cubic BaFeO3 in Pm-3m, under uniaxial strain of +2.4% in the [111] direction, other dimensions fixed / DFT-PBEsol / density of states within about 0.2 eV of the Fermi level 0.233 states/eV per atom / spin polarisation near the Fermi level -17.78 % / largest spin moment on one atom 2.869 μB / energy relative to the unstrained cell 6.221 meV/atom / uniaxial stress, positive in tension 7.191 GPa
Ca2ZnIn2 in C2/m / DFT-HSE06 / density of states within about 0.2 eV of the Fermi level 0.440 states/eV per atom
YAuZn2Ge in I4mm / vdW-DF-cx / density of states within about 0.2 eV of the Fermi level 0.294 states/eV per atom
SrAg6As2 in P4/mmm, at 12 GPa / DFT (LDA) / density of states within about 0.2 eV of the Fermi level 0.332 states/eV per atom
ZrTiNbSb in I4/mmm / DFT-r2SCAN / density of states within about 0.2 eV of the Fermi level 0.645 states/eV per atom
CuZn5 in Cmmm / DFT-r2SCAN / density of states within about 0.2 eV of the Fermi level 0.281 states/eV per atom
LiRhSi2 in P4/nmm / DFT-HSE06 / density of states within about 0.2 eV of the Fermi level 0.214 states/eV per atom
Nb2TiMo in P4/mmm, on the lattice of Nb2WMo / rSCAN / density of states within about 0.2 eV of the Fermi level 1.274 states/eV per atom / mean Fermi velocity 4.067 10⁵ m/s